First-principles data

Ca2MoO6Sn (P21/c) by DFT-r2SCAN => linear pressure coefficient of Eg -6.2 meV/GPa, theoretical derivative of the band gap with respect to ln V 1.08 eV, theoretical volume deformation potential of the minimum direct band gap 1.03 eV, volume dependence of the magnetic moment, ∂ln m/∂ln V 0.09, bulk modulus under hydrostatic loading 172 GPa